Calculated properties

Cs2NaInH6 (Fm-3m), Sr substituting for Cs, 1 in 8 by DFT (r2SCAN) → lattice parameter a 8.797 Å, ⟨dNN⟩ (dopant site, 12-fold coordination) 2.888 Å, relative variation of the volume per atom -1.928 %
intermetallic NiAl2, slab model of the (100) surface, film thickness ca. 8 Å, Miller indices {100} referred to the underlying tetragonal lattice by DFT-PBEsol → lattice parameter a 3.181 Å, b-axis length 7.974 Å, mean NN distance 2.486 Å, thickness d from the bottommost to the topmost atom 6.258 Å
ZrTiMoCu (F-43m), Mn substituting for Ti, 1 in 8 by DFT (r2SCAN) → lattice parameter a 6.396 Å, ⟨dNN⟩ (dopant site, 8-fold coordination) 2.781 Å, relative variation of the volume per atom -0.396 %
1T-titanium(IV) selenide (P-3m1), Hf_Ti, 11.1% Hf-doped by r2SCAN+D3(BJ) → lattice parameter a 3.561 Å, lattice parameter c 6.067 Å, ⟨dNN⟩ (dopant site, 6-fold coordination) 2.632 Å, relative variation of the volume per atom 1.928 %
SrSc2O4 (Cmcm), Y substituting for Sr, 1 in 6 by DFT (r2SCAN) → lattice parameter a 3.172 Å, b-axis length 10.39 Å, lattice parameter c 10.54 Å, ⟨dNN⟩ (dopant site, 6-fold coordination) 2.370 Å, relative variation of the volume per atom -1.329 %
beta-MoGe2 (I4/mmm), Sr substituting for Mo, 1 in 9 by DFT (r2SCAN) → lattice parameter a 3.377 Å, lattice parameter c 8.375 Å, ⟨dNN⟩ (dopant site, 10-fold coordination) 2.889 Å, relative variation of the volume per atom 5.856 %
Co1 Cs2 F1 S2 (P-3m1) by DFT (r2SCAN) → lattice parameter a 3.674 Å, lattice parameter c 11.34 Å
intermetallic La5Ag4Cu (P4/mmm) by DFT (r2SCAN) → lattice parameter a 3.779 Å, lattice parameter c 18.93 Å, mass per unit volume 7.307 g/cm^3, mean NN distance 3.256 Å, average distance from Cu to its 8 nearest neighbors 3.175 Å